Computed values

At the r2SCAN+rVV10 level, R-3m RbLuSe2(10-11) on Pna21 MgSiN2(100) shows a work of separation (WoS) of 0.73 J m-2, a shortest nearest-neighbor distance across the interface of 2.12 angstrom and a dipole potential step across the interface of -0.87 eV.
At the r2SCAN+rVV10 level, the tetragonal TiAl (001)/cubic In2O3 (110) interface (remark: this method failed a lab check: work of separation) shows a work of separation (WoS) of 4.63 J m-2.